Calculated properties

Formula  Symmetry  System  Method  Remark  Result
amorphous oxide with a metal composition of In:Ga:Zn = 1:3:2  -  O atom (neighbours Ga at 1.91 Å (which has 4 O), Zn at 1.96 Å (4 O), Zn at 2.11 Å (4 O), In at 2.20 Å (5 O); 2.18 Å from the defect) at an O vacancy (charge +2; the missing O was bonded to 3 Ga and 1 Zn; nearest metals Ga at 2.1 Å, Ga at 2.3 Å, Ga at 2.3 Å, Zn at 2.4 Å and Ga at 3.0 Å)  LAK ΔSCF on r²SCAN geometries  not checked against measurements; a learned potential made the glass; without the cell's charged background, about 0.2 eV higher per unit of positive charge  O 1s core-level binding energy shift relative to the O average in the defect-free film 0.67 eV
quartz (silicon dioxide)  P3_221, trigonal  B at an interstitial site (B_i), spin-polarized, total moment 0 μB at charge state +1 and 1 μB at charge state 0, not the lowest-energy structure but a metastable one at charge state 0  DFT-r2SCAN  one charge is never the lowest (negative U)  mass-weighted lattice relaxation ΔQ between the +1 and 0 charge states 5.15 amu^½ Å; largest atomic displacement between the +1 and 0 charge states 0.41 Å